Calculated properties

We ran finite-field PBEsol on those unreacted O-H bonds that were held in place (2 per cell) around the step Ge-O-H* + HfCl4 → Ge-O-HfCl3* + HCl (earlier: GeCl4 binds at O-H and loses Cl as HCl, then H2O replaces the grafted group's Cl with OH, releasing HCl (three times)) on α-cristobalite SiO2(101) with a single-silanol density of 4.9 nm⁻² (A_cell = 1.6 nm²) (remark: not checked against measurements; each bond is taken as a local mode) and found that its total integrated IR intensity of their stretching bands before the step (out-of-plane polarization) is 22 km/mol.